Calculated properties

gas-phase reaction ZnEt2(py) → ZnEt2 + pyridine, py: pyridine / PBE0-D3(BJ) (remark: not checked against measurements) / bond dissociation energy at 298 K (as an enthalpy) 40.0 kJ mol⁻¹ / entropy change of the reaction at 298 K and 1 bar 166 J/(mol K)
gas-phase reaction W(SiMe3)Cl5 → WCl5 + SiMe3 / ωB97M(2)//PBE0-D3(BJ) (remark: not checked against measurements; spin-orbit coupling is treated only roughly) / bond dissociation energy at 298 K (as an enthalpy) 152.3 kJ mol⁻¹
gas-phase reaction La(NCO)3 → La(NCO)2 + NCO / PBE0-D3(BJ) (remark: not checked against measurements) / bond dissociation energy at 298 K (as an enthalpy) 499.5 kJ mol⁻¹ / entropy change of the reaction at 298 K and 1 bar 159 J/(mol K)
gas-phase reaction TeMe(NEt2) → TeMe + NEt2 / PBE0-D3(BJ) (remark: not checked against measurements; spin-orbit coupling is treated only roughly) / bond dissociation energy at 298 K (as an enthalpy) 157.5 kJ mol⁻¹ / entropy change of the reaction at 298 K and 1 bar 173 J/(mol K)
the gas-phase reaction IrI3 → IrI2 + I / r2SCAN-D4//PBE0-D3(BJ) (remark: not checked against measurements; a ground state's spin is unsure; spin-orbit coupling is treated only roughly) / bond dissociation energy at 298 K (as an enthalpy) 180.7 kJ mol⁻¹
the gas-phase reaction TaCl4(hmds) → TaCl4 + hmds, hmds: bis(trimethylsilyl)amido / ωB97M(2)//PBE0-D3(BJ) (remark: not checked against measurements) / bond dissociation energy at 298 K (as an enthalpy) 389.5 kJ mol⁻¹
gas-phase reaction AlMeCl2(NCMe) → AlMeCl2 + MeCN, NCMe: acetonitrile / CCSD(T)//PBE0-D3(BJ) / bond dissociation energy at 298 K (as an enthalpy) 96.5 kJ mol⁻¹
gas-phase reaction CoBr2 → CoBr + Br / ωB97M(2)//PBE0-D3(BJ) / bond dissociation energy at 298 K (as an enthalpy) 344.9 kJ mol⁻¹
gas-phase reaction AlCl2(SMe) → AlCl2 + SMe / ωB97M-V//PBE0-D3(BJ) (remark: not checked against measurements) / bond dissociation energy at 298 K (as an enthalpy) 371.1 kJ mol⁻¹ / ΔG_rxn at 298 K and 1 bar 324 kJ mol⁻¹ / ΔG_rxn at 500 K and 1 bar 290 kJ mol⁻¹ / ΔG_rxn at 700 K and 1 bar 256 kJ mol⁻¹
gas-phase reaction IrCp(CO)(PH3) → IrCp(PH3) + CO / ωB97M-V//PBE0-D3(BJ) (remark: not checked against measurements; a species has a lower, rearranged form) / bond dissociation energy at 298 K (as an enthalpy) 276.9 kJ mol⁻¹ / ΔG_rxn at 298 K and 1 bar 227 kJ mol⁻¹ / ΔG_rxn at 500 K and 1 bar 193 kJ mol⁻¹ / ΔG_rxn at 700 K and 1 bar 159 kJ mol⁻¹
gas-phase reaction SbCl3(NHMe2) → SbCl3 + HNMe2 / CCSD(T)//PBE0-D3(BJ) (remark: not checked against measurements) / bond dissociation energy at 298 K (as an enthalpy) 58.8 kJ mol⁻¹
gas-phase reaction ZnMe2(thf) → ZnMe2 + THF, thf: tetrahydrofuran / ωB97M(2)//PBE0-D3(BJ) (remark: not checked against measurements) / bond dissociation energy at 298 K (as an enthalpy) 29.1 kJ mol⁻¹
gas-phase reaction Ni(PMe3)3 → Ni(PMe3)2 + PMe3 / PBE0-D3(BJ) (remark: this method missed its lab check) / bond dissociation energy at 298 K (as an enthalpy) 143.8 kJ mol⁻¹ / entropy change of the reaction at 298 K and 1 bar 153 J/(mol K)
gas-phase reaction SI → S + I / r2SCAN-D4//PBE0-D3(BJ) (remark: not checked against measurements; spin-orbit coupling is treated only roughly) / bond dissociation energy at 298 K (as an enthalpy) 231.4 kJ mol⁻¹
gas-phase reaction Ge(SiCl3)Cl3 → GeCl3 + SiCl3 / ωB97M(2)//PBE0-D3(BJ) / bond dissociation energy at 298 K (as an enthalpy) 292.5 kJ mol⁻¹
the gas-phase reaction Si(OMe)3(OSiMe3) → Si(OMe)3 + OSiMe3 / r2SCAN-D4//PBE0-D3(BJ) (remark: not checked against measurements) / bond dissociation energy at 298 K (as an enthalpy) 565.2 kJ mol⁻¹